Simulation summary

In7GaSe8 (space group Cm)
functional: HSE12s+SOC
theoretical smallest direct gap: 1.202 eV
hole effective mass (harmonic mean over directions): 0.256 m_e

Pb3O4 (space group Pbam)
functional: DFT-HSE06
theoretical smallest direct gap: 2.644 eV

rhombohedral CuGePS (space group No. 160), (11-20) facet, 3.7 Å thick
functional: DFT-r2SCAN
theoretical smallest direct gap: 1.476 eV

Ta2Cr2O11 (space group R-3m), sheet, 1 layer
functional: N12-SX
theoretical smallest direct gap: 3.278 eV

tetragonal BaZnTiSe4 (space group No. 125), (100) facet, 16.3 Å thick
functional: HISS
theoretical smallest direct gap: 3.193 eV

trigonal InSiTe3 (space group No. 162)
functional: HSE06+D3
theoretical smallest direct gap: 1.321 eV
hole effective mass (harmonic mean over directions): 0.386 m_e

Cd2SnO4 (space group Pbam)
functional: DFT-r2SCAN
theoretical smallest direct gap: 1.151 eV

monoclinic BaSnNb2O8 (space group No. 12), (100) facet, 13.5 Å thick
functional: DFT-HSE06
theoretical smallest direct gap: 3.036 eV

monoclinic Y2LuScO6 (space group No. 14), (010) facet, 10.9 Å thick
functional: DFT-r2SCAN
theoretical smallest direct gap: 3.821 eV

monoclinic ordered MoS1.5Te0.5 (space group No. 10), sheet, 3-layer
functional: HSE06+D3
theoretical smallest direct gap: 1.808 eV

HgZn2S3, (11-20) film, ≈8-Å-thick layer with the outermost S substituted by Te, indices in the ordered crystal's lattice basis
functional: DFT-HSE06
theoretical smallest direct gap: 2.666 eV

orthorhombic CuBiSF2 (space group No. 63), (110) facet, 11.0 Å thick
functional: DFT-r2SCAN
theoretical smallest direct gap: 2.276 eV

monoclinic MgSnGe2O6 (space group No. 15), (001) facet, 8.0 Å thick
functional: HISS
theoretical smallest direct gap: 4.141 eV

CsScS2 (space group P63/mmc)
functional: HISS
theoretical smallest direct gap: 4.073 eV

cubic AuBiTe (space group No. 198), (001) facet, 3.4 Å thick
functional: DFT-HSE06
theoretical smallest direct gap: 1.290 eV

triclinic CsLiCdO2 (space group No. 2)
functional: DFT-HSE06
theoretical smallest direct gap: 3.004 eV

orthorhombic BaScAuS3 (space group No. 63), (110) facet, 3.8 Å thick
functional: DFT-HSE06
theoretical smallest direct gap: 2.586 eV

Ca3InN3 (space group P63/m), (0001) surface, 12.5 Å film
functional: DFT-HSE06
theoretical smallest direct gap: 1.801 eV

rhombohedral FrLuS2 (space group No. 166)
functional: DFT-HSE06
theoretical smallest direct gap: 3.319 eV

monoclinic HgPtCl6 (space group No. 12), sheet, 2-layer
functional: DFT-r2SCAN
theoretical smallest direct gap: 1.572 eV

CsTlCu2Cl4 (space group I222), (010) surface, 4.0 Å film
functional: DFT-HSE06
theoretical smallest direct gap: 4.727 eV

CaMgGe (space group P4/nmm)
functional: HSE12s
theoretical smallest direct gap: 0.523 eV

LaTiO3 (space group C2/m), (001) surface, 5.8 Å film
functional: DFT-PBEsol
theoretical smallest direct gap: 0.371 eV
observed: bulk LaTiO3 (orthorhombic perovskite, Pnma): band gap 0.2 eV (Mott gap)

monoclinic AgInZrTe3 (space group No. 11), (010) facet, 4.1 Å thick
functional: HISS
theoretical smallest direct gap: 1.861 eV